4H-Ag | PBE+D3(BJ) | electronic DOS in a window of about ±0.2 eV centered on the Fermi energy 0.271 states/eV per atom | Fermi velocity averaged over the Fermi surface 13.68 10⁵ m/s
CoNi6Cu (P4/mmm, tetragonal), under uniaxial strain of +0.8% in the [001] direction | optB88-vdW | electronic DOS in a window of about ±0.2 eV centered on the Fermi energy 1.176 states/eV per atom | spin polarization around the Fermi energy -71.49 % | highest spin magnetic moment among all atomic sites 1.670 Bohr magnetons
FeCo2 (P-6m2, hexagonal) | GGA-PBEsol (remark: doubtful: the run may have ended in a false, metastable or unconverged electronic or spin state) | electronic DOS in a window of about ±0.2 eV centered on the Fermi energy 1.509 states/eV per atom | spin polarization around the Fermi energy 15.09 % | highest spin magnetic moment among all atomic sites 1.645 Bohr magnetons
RuNiGe4 (R-3m), +3% biaxial strain in the (11-20) plane | GGA-PBEsol | electronic DOS in a window of about ±0.2 eV centered on the Fermi energy 0.505 states/eV per atom | strain energy 10.31 meV per atom | average in-plane stress (σxx + σyy)/2 (tensile > 0) 3.272 GPa
Se (C2/m, monoclinic), at p = 4.5 GPa | GGA-PBE (remark: doubtful) | electronic DOS in a window of about ±0.2 eV centered on the Fermi energy 0.165 states/eV per atom
NiAs-type CoAs | WC | electronic DOS in a window of about ±0.2 eV centered on the Fermi energy 0.629 states/eV per atom | Fermi velocity averaged over the Fermi surface 4.846 10⁵ m/s
face-centered cubic K | LDA | electronic DOS in a window of about ±0.2 eV centered on the Fermi energy 0.733 states/eV per atom | Fermi velocity averaged over the Fermi surface 8.078 10⁵ m/s | energy relative to bcc -3.67 meV per atom
TiTaO4 (P-4m2, tetragonal) | LDA | electronic DOS in a window of about ±0.2 eV centered on the Fermi energy 0.770 states/eV per atom | spin polarization around the Fermi energy 69.61 % | highest spin magnetic moment among all atomic sites 0.602 Bohr magnetons
ZrNb2N3 (Immm) | r²SCAN | electronic DOS in a window of about ±0.2 eV centered on the Fermi energy 0.326 states/eV per atom
Nb3TaN4 (Pm-3m), on the lattice of Nb3VN4 | GGA-PBEsol (remark: doubtful) | electronic DOS in a window of about ±0.2 eV centered on the Fermi energy 0.390 states/eV per atom
MnFeCo3Ni3 (Pmmm, orthorhombic) | r2SCAN+rVV10 | electronic DOS in a window of about ±0.2 eV centered on the Fermi energy 0.705 states/eV per atom | spin polarization around the Fermi energy -49.67 % | highest spin magnetic moment among all atomic sites 3.121 Bohr magnetons
SiPb (P63/mmc, hexagonal) | GGA-PBEsol | electronic DOS in a window of about ±0.2 eV centered on the Fermi energy 0.558 states/eV per atom | isotropic shear modulus μ (Hill approximation) 18.66 GPa | aggregate Young's modulus Y (VRH) 50.48 GPa | stiffness matrix element C11 67.19 GPa | stiffness matrix element C12 45.98 GPa | stiffness matrix element C13 50.86 GPa
delta′-LiAl3 (Pm-3m, cubic) | PBEsol+D3(BJ) | electronic DOS in a window of about ±0.2 eV centered on the Fermi energy 0.320 states/eV per atom | Fermi velocity averaged over the Fermi surface 11.57 10⁵ m/s
ordered Hf0.75Ti0.25N (R-3m, rhombohedral), biaxially strained by +3% in the (0001) plane | r²SCAN | electronic DOS in a window of about ±0.2 eV centered on the Fermi energy 0.325 states/eV per atom | strain energy 28.98 meV per atom | average in-plane stress (σxx + σyy)/2 (tensile > 0) 14.09 GPa
Sr2ScVO6 (P4/mmm) | r²SCAN | electronic DOS in a window of about ±0.2 eV centered on the Fermi energy 0.113 states/eV per atom
Pt2Si (P-62m, hexagonal) | r²SCAN | electronic DOS in a window of about ±0.2 eV centered on the Fermi energy 0.186 states/eV per atom
TiWVC2 (R3m, rhombohedral), biaxially strained by +2.4% in the (0001) plane | GGA-PBEsol | electronic DOS in a window of about ±0.2 eV centered on the Fermi energy 0.410 states/eV per atom | strain energy 17.85 meV per atom | average in-plane stress (σxx + σyy)/2 (tensile > 0) 10.66 GPa
HfNb2TiC4 (C2/m, monoclinic), biaxially strained by +1.2% in the (001) plane | GGA-PBEsol | electronic DOS in a window of about ±0.2 eV centered on the Fermi energy 0.325 states/eV per atom | strain energy 5.941 meV per atom | average in-plane stress (σxx + σyy)/2 (tensile > 0) 7.385 GPa
Pd2GeSi2 (I4/mmm, tetragonal), at the lattice parameters of Ni2GeSi2 | GGA-PBEsol | electronic DOS in a window of about ±0.2 eV centered on the Fermi energy 0.242 states/eV per atom
MnCuGa2 (P4/mmm, tetragonal) | GGA-PBEsol | electronic DOS in a window of about ±0.2 eV centered on the Fermi energy 0.390 states/eV per atom | Fermi velocity averaged over the Fermi surface 5.021 10⁵ m/s | spin polarization around the Fermi energy 18.11 % | highest spin magnetic moment among all atomic sites 2.367 Bohr magnetons
NbMoSe2Te2 (P-6m2, hexagonal) | rev-vdW-DF2 | electronic DOS in a window of about ±0.2 eV centered on the Fermi energy 0.596 states/eV per atom
TaWSSe3 (P3m1, trigonal) | LDA | electronic DOS in a window of about ±0.2 eV centered on the Fermi energy 0.451 states/eV per atom
ZrVC2 (C2/m), -1.6% uniaxial strain along [100] | GGA-PBE | electronic DOS in a window of about ±0.2 eV centered on the Fermi energy 0.453 states/eV per atom | strain energy 2.946 meV per atom | axial stress under uniaxial loading (tensile positive) -5.271 GPa
InSbO2 (R-3m, rhombohedral), at the lattice parameters of InNbO2 | GGA-PBE (remark: doubtful) | electronic DOS in a window of about ±0.2 eV centered on the Fermi energy 0.309 states/eV per atom | Fermi velocity averaged over the Fermi surface 3.365 10⁵ m/s
HfTaC2 (P-4m2, tetragonal), +2% equibiaxial strain in (100), other strain components zero | GGA-PBEsol | electronic DOS in a window of about ±0.2 eV centered on the Fermi energy 0.341 states/eV per atom | Fermi velocity averaged over the Fermi surface 5.822 10⁵ m/s | strain energy 16.05 meV per atom | average in-plane stress (σxx + σyy)/2 (tensile > 0) 8.566 GPa
HfTiVN3 (P3m1, trigonal) | GGA-PBE | electronic DOS in a window of about ±0.2 eV centered on the Fermi energy 0.505 states/eV per atom
CoCdB2 (Amm2, orthorhombic), at p = 5 GPa | GGA-PBEsol | electronic DOS in a window of about ±0.2 eV centered on the Fermi energy 0.518 states/eV per atom | Fermi velocity averaged over the Fermi surface 3.038 10⁵ m/s
Pb2TiTaO6 (P4/mmm, tetragonal), under uniaxial strain of +1% in the [100] direction | LDA | electronic DOS in a window of about ±0.2 eV centered on the Fermi energy 0.295 states/eV per atom
Ni2AlAs (Pmn21, orthorhombic), +1.6% equibiaxial strain in (001), other strain components zero | GGA-PBE | electronic DOS in a window of about ±0.2 eV centered on the Fermi energy 0.329 states/eV per atom | strain energy 6.351 meV per atom | average in-plane stress (σxx + σyy)/2 (tensile > 0) 4.641 GPa
Cu3Mg2CdSb4 (P-42m, tetragonal), at p = 8 GPa | LDA | electronic DOS in a window of about ±0.2 eV centered on the Fermi energy 0.338 states/eV per atom
FeCoO4, sheet, +1% equibiaxial in-plane strain | GGA-PBEsol | electronic DOS in a window of about ±0.2 eV centered on the Fermi energy 0.615 states/eV per atom | spin polarization around the Fermi energy -82.47 % | highest spin magnetic moment among all atomic sites 1.896 Bohr magnetons | strain energy 2.089 meV per atom | avg. in-plane σ2D (tension > 0) 1.502 N/m
BaSc2ZrS4 (C2/m, monoclinic), biaxially strained by +1.5% in the (001) plane | TPSS | electronic DOS in a window of about ±0.2 eV centered on the Fermi energy 0.429 states/eV per atom